First-principles data

| formula | space group | system | method | remark | n(193 nm) |
|---|---|---|---|---|---|
| SnGaHf4 | P4/mcc | 1 + 1 superlattice | DFT (PBEsol) | doubtful | 2.064 |